[HSE06 on r²SCAN+rVV10 geometries] layered hexagonal (held flat) AlN with Zn on 16.7% of the cation sites and Zr on 16.7% of the cation sites, clamped to the wurtzite phase's (0001) plane at -2% biaxial strain, one quasi-random Al32Zn8Zr8N48 cell (remark: not checked against measurements): highest occupied eigenvalue with the wurtzite film's set to zero (anion alignment) = 0.43 eV, energy of the lowest unoccupied state measured from the wurtzite film's, with the anions as the common reference = -0.24 eV
[HSE06 on r²SCAN+rVV10 geometries] Ca-Si co-doped h-BN-like GaN (16.7% Ca, 16.7% Si of cation sites), constrained to be planar, clamped to the wurtzite phase's (0001) plane at 0% biaxial strain, one quasi-random Ga32Ca8Si8N48 cell (remark: not checked against measurements): highest occupied eigenvalue with the wurtzite film's set to zero (anion alignment) = 0.05 eV, energy of the lowest unoccupied state measured from the wurtzite film's, with the anions as the common reference = -0.35 eV